Relaxed structures from a DFT study of these cases:
- the reaction Ga* + Hacac(g) → Ga(acac)* + H* (on O) at a top Ga atom (originally bonded to 3 O) on bare β-Ga2O3(010)
- a top Ga atom (originally bonded to 3 O) carrying 1 acac (the surface has 1 H on its O atoms) on bare β-Ga2O3(010)

They can include metastable forms and reference structures, such as a clean host or a free molecule. Learned potentials proposed many of the starting structures, and made any amorphous part.

A slab (C5Ga48H8O74), relaxed in r2SCAN+rVV10 with the first 40 atoms held:
135
Lattice="11.595 0 0 -2.9132 11.8541 0 0 0 27.5" pbc="T T F"
O 1.456 0.069 6.014
O 7.253 0.069 6.014
O 1.499 3.641 6.036
O 7.296 3.641 6.036
O 4.134 3.983 6
O 9.931 3.983 6
O -1.263 7.878 6
O 4.535 7.878 6
O 1.372 8.219 6.035
O 7.17 8.219 6.035
O 1.416 11.791 6.014
O 7.213 11.791 6.014
Ga 1.415 1.8 6.404
Ga 7.213 1.8 6.404
Ga -0.049 4.481 6.366
Ga 5.748 4.481 6.366
Ga 2.92 7.38 6.366
Ga 8.718 7.38 6.366
Ga 1.456 10.06 6.404
Ga 7.253 10.06 6.404
Ga 4.34 0.983 7.488
Ga 10.137 0.983 7.488
Ga 3.006 4.064 7.471
Ga 8.803 4.064 7.471
Ga -0.135 7.796 7.471
Ga 5.663 7.796 7.471
Ga -1.469 10.877 7.488
Ga 4.329 10.877 7.488
O 0.099 5.854 7.574
O 5.896 5.854 7.574
O 2.772 6.006 7.574
O 8.57 6.006 7.574
O 0.068 2.008 7.723
O 5.866 2.008 7.723
O 2.818 2.07 7.684
O 8.616 2.07 7.684
O 0.053 9.79 7.684
O 5.85 9.79 7.684
O 2.803 9.852 7.722
O 8.6 9.852 7.722
O 4.198 4.084 9.043
O 9.997 4.066 9.034
O -1.349 7.788 9.031
O 4.459 7.789 9.032
O 4.289 0.021 9.116
O 10.097 0.017 9.117
O 1.561 3.87 9.123
O 7.357 3.871 9.139
O 1.29 7.988 9.113
O 7.109 7.992 9.124
O 4.351 11.836 9.12
O -1.415 11.85 9.099
Ga 0.016 4.908 9.183
Ga 5.815 4.93 9.198
Ga 2.846 6.943 9.182
Ga 8.633 6.923 9.196
Ga 1.542 9.974 9.187
Ga 1.314 1.896 9.262
Ga 7.132 1.887 9.272
Ga 7.327 9.973 9.273
Ga 3.013 4.021 10.522
Ga 8.832 3.979 10.522
Ga -0.17 7.806 10.485
Ga 5.641 7.883 10.506
O 2.774 2.078 10.648
O 8.585 2.051 10.645
O 0.071 9.796 10.624
O 5.86 9.791 10.599
Ga 4.306 1.031 10.652
Ga 10.094 0.966 10.686
O 0.056 5.932 10.684
O 2.839 5.935 10.687
O 8.645 5.894 10.697
O 5.861 5.982 10.69
O 2.719 9.97 10.712
Ga 4.342 10.834 10.661
Ga -1.46 10.911 10.659
O 0.122 1.83 10.77
O 5.932 1.854 10.771
O 8.541 10.038 10.774
O 4.255 4.003 12.021
O -1.319 7.897 12.037
O 7.224 3.84 12.149
O 1.468 3.889 12.107
O 10.054 3.959 12.054
O 1.475 8.008 12.104
O 4.462 7.957 12.083
O 7.324 8.025 12.132
Ga 1.381 9.961 12.062
O 1.62 0.024 12.226
O 1.367 11.844 12.232
Ga -0.026 4.989 12.306
Ga 5.775 5.004 12.288
Ga 2.965 6.89 12.282
Ga 8.763 6.86 12.299
O 4.35 11.796 12.282
O 7.061 11.845 12.328
Ga 1.235 1.932 12.376
Ga 6.899 1.907 12.452
Ga 7.716 9.938 12.511
Ga 8.689 4.124 13.344
Ga 2.932 4.158 13.342
Ga 5.862 7.75 13.325
Ga 0.025 7.762 13.339
Ga 10.076 1.316 13.641
Ga 4.13 1.131 13.71
O 8.552 2.329 13.738
O 2.772 2.374 13.709
O 0.303 9.59 13.663
Ga -1.125 10.805 13.749
Ga 5.043 10.937 13.7
O 8.707 5.841 13.789
O 2.901 5.882 13.778
O 0.03 6.042 13.78
O 5.831 6.034 13.771
O 6.131 9.522 13.762
O 5.766 1.79 13.908
O 0.119 1.882 13.879
O 8.894 10.014 13.914
O 2.846 0.109 14.87
O 3.614 10.601 14.882
O 9.032 0.108 14.95
H 2.292 0.879 15.089
C 3.575 10.994 16.099
C 8.644 0.401 16.163
H 1.475 10.956 16.339
H 9.527 2.29 16.442
C 4.566 11.771 16.729
H 10.593 0.939 16.802
H 2.29 9.484 16.817
C 9.567 1.298 16.904
C 2.362 10.574 16.852
H 7.293 0.196 17.755
H 2.373 10.913 17.884
H 9.3 1.388 17.953

A slab (C5Ga48H8O74), relaxed in r2SCAN+rVV10 with the first 40 atoms held:
135
Lattice="11.595 0 0 -2.9132 11.8541 0 0 0 27.5" pbc="T T F"
O 1.456 0.069 6.014
O 7.253 0.069 6.014
O 1.499 3.641 6.036
O 7.296 3.641 6.036
O 4.134 3.983 6
O 9.931 3.983 6
O -1.263 7.878 6
O 4.535 7.878 6
O 1.372 8.219 6.035
O 7.17 8.219 6.035
O 1.416 11.791 6.014
O 7.213 11.791 6.014
Ga 1.415 1.8 6.404
Ga 7.213 1.8 6.404
Ga -0.049 4.481 6.366
Ga 5.748 4.481 6.366
Ga 2.92 7.38 6.366
Ga 8.718 7.38 6.366
Ga 1.456 10.06 6.404
Ga 7.253 10.06 6.404
Ga 4.34 0.983 7.488
Ga 10.137 0.983 7.488
Ga 3.006 4.064 7.471
Ga 8.803 4.064 7.471
Ga -0.135 7.796 7.471
Ga 5.663 7.796 7.471
Ga -1.469 10.877 7.488
Ga 4.329 10.877 7.488
O 0.099 5.854 7.574
O 5.896 5.854 7.574
O 2.772 6.006 7.574
O 8.57 6.006 7.574
O 0.068 2.008 7.723
O 5.866 2.008 7.723
O 2.818 2.07 7.684
O 8.616 2.07 7.684
O 0.053 9.79 7.684
O 5.85 9.79 7.684
O 2.803 9.852 7.722
O 8.6 9.852 7.722
O 4.198 4.084 9.043
O 9.997 4.065 9.034
O -1.348 7.788 9.031
O 4.459 7.789 9.032
O 4.289 0.021 9.115
O 10.097 0.017 9.117
O 1.561 3.87 9.123
O 7.356 3.871 9.139
O 1.291 7.988 9.113
O 7.109 7.992 9.124
O 4.35 11.835 9.12
O -1.415 11.851 9.1
Ga 0.015 4.907 9.183
Ga 5.815 4.93 9.198
Ga 2.846 6.943 9.182
Ga 8.634 6.924 9.196
Ga 1.542 9.974 9.187
Ga 1.313 1.896 9.262
Ga 7.132 1.886 9.272
Ga 7.327 9.973 9.273
Ga 3.013 4.02 10.522
Ga 8.831 3.979 10.521
Ga -0.169 7.806 10.485
Ga 5.641 7.884 10.506
O 2.774 2.078 10.648
O 8.584 2.051 10.646
O 0.071 9.796 10.624
O 5.86 9.791 10.6
Ga 4.305 1.031 10.652
Ga 10.093 0.966 10.686
O 0.055 5.931 10.683
O 2.839 5.934 10.686
O 8.644 5.894 10.696
O 5.86 5.982 10.689
O 2.719 9.97 10.712
Ga 4.342 10.833 10.661
Ga -1.46 10.911 10.66
O 0.121 1.83 10.771
O 5.931 1.854 10.772
O 8.541 10.038 10.774
O 4.254 4.003 12.022
O -1.32 7.897 12.036
O 7.223 3.84 12.148
O 1.466 3.888 12.108
O 10.052 3.959 12.053
O 1.472 8.007 12.101
O 4.461 7.957 12.083
O 7.323 8.024 12.131
Ga 1.381 9.961 12.062
O 1.619 0.024 12.227
O 1.366 11.845 12.232
Ga -0.027 4.989 12.305
Ga 5.774 5.004 12.288
Ga 2.964 6.891 12.282
Ga 8.762 6.86 12.298
O 4.349 11.795 12.283
O 7.06 11.844 12.329
Ga 1.234 1.932 12.378
Ga 6.899 1.906 12.452
Ga 7.716 9.937 12.511
Ga 8.687 4.126 13.342
Ga 2.931 4.159 13.342
Ga 0.023 7.762 13.339
Ga 5.861 7.75 13.326
Ga 10.073 1.315 13.641
Ga 4.131 1.132 13.71
O 8.55 2.33 13.736
O 2.772 2.374 13.71
O 0.304 9.59 13.662
Ga -1.124 10.805 13.748
Ga 5.044 10.935 13.699
O 8.705 5.842 13.788
O 2.898 5.882 13.778
O 0.028 6.042 13.78
O 5.828 6.034 13.771
O 6.132 9.521 13.764
O 5.768 1.787 13.91
O 0.116 1.881 13.88
O 8.896 10.011 13.911
O 2.847 0.108 14.87
O 3.613 10.586 14.878
O 9.021 0.113 14.954
H 2.294 0.877 15.092
C 3.56 10.992 16.091
C 8.611 0.43 16.155
H 1.461 10.95 16.334
H 9.436 2.347 16.405
C 4.533 11.795 16.716
H 10.539 1.033 16.798
H 2.279 9.472 16.797
C 2.35 10.562 16.841
C 9.502 1.365 16.886
H 7.244 0.239 17.734
H 9.225 1.467 17.931
H 2.362 10.892 17.877

A slab (C5Ga48H8O74), relaxed in r2SCAN+rVV10 with the first 40 atoms held:
135
Lattice="11.595 0 0 -2.9132 11.8541 0 0 0 27.5" pbc="T T F"
O 1.456 0.069 6.014
O 7.253 0.069 6.014
O 1.499 3.641 6.036
O 7.296 3.641 6.036
O 4.134 3.983 6
O 9.931 3.983 6
O -1.263 7.878 6
O 4.535 7.878 6
O 1.372 8.219 6.035
O 7.17 8.219 6.035
O 1.416 11.791 6.014
O 7.213 11.791 6.014
Ga 1.415 1.8 6.404
Ga 7.213 1.8 6.404
Ga -0.049 4.481 6.366
Ga 5.748 4.481 6.366
Ga 2.92 7.38 6.366
Ga 8.718 7.38 6.366
Ga 1.456 10.06 6.404
Ga 7.253 10.06 6.404
Ga 4.34 0.983 7.488
Ga 10.137 0.983 7.488
Ga 3.006 4.064 7.471
Ga 8.803 4.064 7.471
Ga -0.135 7.796 7.471
Ga 5.663 7.796 7.471
Ga -1.469 10.877 7.488
Ga 4.329 10.877 7.488
O 0.099 5.854 7.574
O 5.896 5.854 7.574
O 2.772 6.006 7.574
O 8.57 6.006 7.574
O 0.068 2.008 7.723
O 5.866 2.008 7.723
O 2.818 2.07 7.684
O 8.616 2.07 7.684
O 0.053 9.79 7.684
O 5.85 9.79 7.684
O 2.803 9.852 7.722
O 8.6 9.852 7.722
O 4.198 4.084 9.043
O 9.997 4.066 9.034
O -1.35 7.788 9.03
O 4.457 7.79 9.031
O 4.29 0.022 9.116
O 10.098 0.017 9.117
O 1.562 3.871 9.123
O 7.357 3.871 9.139
O 1.29 7.988 9.113
O 7.108 7.991 9.123
O 4.352 11.835 9.121
O -1.414 11.851 9.099
Ga 0.016 4.907 9.183
Ga 5.815 4.93 9.198
Ga 2.845 6.943 9.182
Ga 8.632 6.923 9.196
Ga 1.544 9.974 9.188
Ga 1.315 1.896 9.261
Ga 7.133 1.886 9.272
Ga 7.328 9.973 9.272
Ga 3.013 4.022 10.523
Ga 8.832 3.98 10.521
Ga -0.172 7.806 10.483
Ga 5.639 7.884 10.505
O 2.775 2.078 10.649
O 8.586 2.051 10.646
O 0.073 9.795 10.624
O 5.862 9.79 10.6
Ga 4.307 1.031 10.653
Ga 10.095 0.967 10.685
O 0.058 5.933 10.682
O 2.842 5.936 10.688
O 8.647 5.895 10.697
O 5.862 5.983 10.688
O 2.721 9.971 10.712
Ga 4.344 10.834 10.662
Ga -1.458 10.911 10.659
O 0.124 1.831 10.769
O 5.934 1.853 10.773
O 8.543 10.036 10.773
O 4.258 4.003 12.021
O -1.316 7.897 12.037
O 7.226 3.841 12.148
O 1.471 3.889 12.106
O 10.056 3.96 12.052
O 1.48 8.009 12.108
O 4.466 7.957 12.084
O 7.328 8.026 12.134
Ga 1.383 9.961 12.063
O 1.622 0.023 12.225
O 1.369 11.844 12.233
Ga -0.023 4.99 12.305
Ga 5.777 5.005 12.287
Ga 2.968 6.891 12.285
Ga 8.766 6.86 12.3
O 4.352 11.795 12.284
O 7.064 11.845 12.327
Ga 1.239 1.932 12.374
Ga 6.903 1.906 12.453
Ga 7.718 9.938 12.51
Ga 8.692 4.125 13.341
Ga 2.935 4.158 13.342
Ga 0.029 7.762 13.34
Ga 5.866 7.75 13.326
Ga 10.077 1.315 13.639
Ga 4.134 1.131 13.711
O 8.554 2.33 13.734
O 2.775 2.374 13.708
O 0.304 9.591 13.664
Ga -1.123 10.806 13.748
Ga 5.044 10.934 13.702
O 8.71 5.841 13.789
O 2.904 5.881 13.779
O 0.034 6.042 13.78
O 5.834 6.034 13.771
O 6.134 9.522 13.765
O 5.77 1.787 13.91
O 0.12 1.881 13.877
O 8.897 10.014 13.912
O 2.849 0.108 14.869
O 3.615 10.588 14.884
O 9.023 0.115 14.954
H 2.297 0.877 15.093
C 3.56 11.005 16.093
C 8.612 0.439 16.152
H 1.459 10.792 16.264
H 9.444 2.353 16.397
C 4.531 11.813 16.713
H 10.543 1.037 16.794
C 2.354 10.569 16.849
C 9.507 1.372 16.881
H 2.395 9.482 16.96
H 7.239 0.266 17.728
H 2.29 11.03 17.831
H 9.229 1.478 17.926
